Calculated properties

Formula & Symmetry & System & Functional & Result \\
\hline
Ni6TaTe2 & Cmmm & (010)-oriented surface & DFT-r2SCAN & adsorption energy of the undissociated H2O molecule with the r²SCAN meta-GGA -0.38 eV \\
Al3As5CdSn & P1 & - & DFT-r2SCAN & total magnetic moment per atom 0.0 μB per atom \\
LaYCu4 & C2/m & - & DFT-r2SCAN & elastic shear modulus 18 GPa; elastic modulus 50 GPa \\
BeMg3S4 & Pmn21 & - & DFT-HSE06 & formation enthalpy -1.4 eV atom⁻¹ \\
CaNi35Zn44 & P-1 & - & DFT-r2SCAN & formation enthalpy -0.2 eV atom⁻¹ \\
MnPd3Tc2 & P-62m & - & DFT-r2SCAN & D_calc 10.94 g cm⁻³; energy relative to competing phases 290 meV/atom; cohesive energy of the solid 4.65 eV atom⁻¹; N(E_F) 0.86 per eV per atom \\
AsNa2NbO6 & C2/c & - & DFT-r2SCAN & voltage to remove the most loosely bound sodium atom 5.32 V; volume occupied by the most loosely bound sodium atom -7.8 Å³; binding energy E_b of the least strongly bound sodium atom 5.32 eV; change in total magnetic moment of the cell on removing one Na atom 1 μB; initial Na extraction voltage 5.32 V \\
In3LuO6 & R32 & - & DFT-HSE06 & calculated minimum direct band gap 3.05 eV; calculated band gap including spin-orbit coupling 3.02 eV \\
AlGaSe3 & C2/m & - & rev-vdW-DF2 & D_calc 4.67 g cm⁻³; energy relative to competing phases 48 meV/atom \\
Cl2Mg & I-42d & - & r²SCAN+rVV10 & total magnetic moment per atom 0.0 μB per atom \\
Se4Te2W3 & C2/m & - & DFT-r2SCAN & D_calc 8.34 g cm⁻³; energy relative to competing phases 46 meV/atom; cohesive energy of the solid 4.69 eV atom⁻¹; N(E_F) 0.17 per eV per atom \\
Ba4Mn8O27Sr5Ti & R3m & - & DFT-HSE06 & calculated band gap 3.8 eV \\
Mo2S6Si & Cmm2 & (010)-oriented surface & r²SCAN+rVV10 & surface energy 0.1 J m-2 \\
B4Co11Dy3 & P6/mmm & - & DFT-r2SCAN & formation enthalpy -0.3 eV atom⁻¹ \\
Cr3Fe2O12 & P21/c & (010)-oriented surface & r²SCAN+U+rVV10 & surface energy 0.7 J m-2 \\
Ni3Ga2Al & P6/mmm & (0001) surface & DFT-r2SCAN & H adsorption energy (r2SCAN) -0.89 eV \\